Simulation summary

Reacted RuO4 (split into Ru (on W) and 4 × O (on W)) on bare W(110) surface (adsorption density 0.88 nm⁻²) was studied in r2SCAN on r2SCAN+rVV10 geometries (remark: other products may be lower), where its work function after adsorption equals 4.52 eV.

Within r2SCAN on r2SCAN+rVV10 geometries, intact adsorbed HBr on (2×2) phase of fcc-site O on Ir(111) at 1/4 ML coverage (adsorption density 0.98 nm⁻²) (remark: at best metastable, as a reacted form is lower) is found to have a work function after adsorption of 5.20 eV.

Within r2SCAN on r2SCAN+rVV10 geometries, intact adsorbed MeOH on bare Rh(111) (coverage 1.01 per nm²) is found to have a work function after adsorption of 4.36 eV.

Reacted Br2 (split into 2 × Br (on Mo)) on bare Mo(110) (coverage 0.89 per nm²) was studied in r2SCAN on r2SCAN+rVV10 geometries (remark: other products may be lower), where its work function after adsorption equals 4.45 eV.

Within r2SCAN on r2SCAN+rVV10 geometries, intact adsorbed Pt(MeCp)Me3 on bare Ru(0001) surface (adsorption density 0.99 nm⁻²) (remark: partly dissociated, with a bond stretched by over 18%; at best metastable, as a reacted form is lower) is found to have a work function after adsorption of 3.66 eV.

Intact adsorbed SiH2I2 on bare RuAl(110) (coverage 1.00 per nm²) was studied in r2SCAN on r2SCAN+rVV10 geometries (remark: at best metastable, as a reacted form is lower), where its work function after adsorption equals 3.81 eV.

Within r2SCAN on r2SCAN+rVV10 geometries, reacted SiH2(NHtBu)2 (split into C8H21N2Si (on Co and Si) and H (on Co and Si)) on adsorbate-free CoSi2(111) cut to expose an intact Si-Co-Si sandwich layer (adsorption density 0.91 nm⁻²) (remark: other products may be lower) is found to have a work function after adsorption of 3.94 eV.

Intact adsorbed SiH3(NiPr2) on clean TiN(100) (adsorption density 0.86 nm⁻²) was studied in r2SCAN on r2SCAN+rVV10 geometries, where its work function after adsorption equals 2.63 eV.

Within r2SCAN on r2SCAN+rVV10 geometries, reacted acetic acid (split into C2H3O (on Ni and Si) and OH (on Si)) on bare, unpassivated NiSi(010) (space group No. 62, Pnma setting, b shortest) (adsorption density 0.89 nm⁻²) (remark: the thin slab distorts; the surface is metastable, as it has a lower form; other products may be lower) is found to have a work function after adsorption of 4.75 eV.

Within r2SCAN on r2SCAN+rVV10 geometries, adsorbed atomic Br on clean NiAl(110) (adsorption density 1.08 nm⁻²) is found to have a work function after adsorption of 4.72 eV.